At the r2SCAN molecular dynamics level, the recoil ejection of SiCl3 from the surface of Si0.5Ge0.5(100)-(2×1), with one H on each dimer atom, then modified (added HCl: 4.9 per nm²) (kick along the outward normal to the group SiCl3 as a whole, which has 1 Si-Ge bond to the surface and whose Si lies 1.18 Å below the highest atom, 1.22 nm² cell at 0 K, one trajectory after a recoil of 3.918 eV) shows a greatest force pulling the SiCl3 back of 1.96 eV/Å, a rise of the SiCl3 at the greatest force of 0.800 Å, an angle of its flight from the normal (as the SiCl3 comes clear) of 7 degrees, a kinetic energy of its lateral motion (as the SiCl3 comes clear) of 0.00 eV, a kinetic energy of its rotation and vibration (as the SiCl3 comes clear) of 0.09 eV and a kinetic energy of the slab (as the SiCl3 comes clear) of 0.53 eV.